DFT results

CdZnSiO4 (Cm), neutral Cd vacancy (6-fold site), 28-atom cell
functional: HSE06
calculated widest gap near the Fermi level: 2.893 eV
calculated gap between filled and empty levels: 0.000 eV
largest spin moment on one atom: 0.340 μB

defect chalcopyrite HgAl2Te4
functional: HSE06
calculated widest gap near the Fermi level: 1.983 eV
calculated gap between filled and empty levels: 1.983 eV

wurtzite-stannite CZTS, selenium at the sulfur position (Se_S) (site 1 of 3), 1 in every 16 substituted
functional: HSE06
remark: doubtful
calculated widest gap near the Fermi level: 1.176 eV

Ga4B4P5TeSb2 (P1), short dopant–dopant distance
functional: PBEsol
remark: doubtful
calculated widest gap near the Fermi level: 0.434 eV